Compound	System	Method	Remark	Bader charge on the reacting Ru atom in the transition state [e]	Bader charge on the reacting Ta atom in the transition state [e]	Bader charge on the reacting N atom in the transition state [e]
bare Ru(0001)	reaction Ta(NMe2)5 → Ta(NMe2)4* + NMe2* (Ta(NMe2)5 = pentakis(dimethylamido)tantalum) at a full inhibitor layer of (dimethylamino)trimethylsilane (bound by SiMe3(NMe2) → SiC5H14N* + ½ H2; 1.9 per nm²), 1.57 nm² cell	r2SCAN+rVV10	the inhibitors move aside, over an unknown barrier	0.12	2.53	-1.09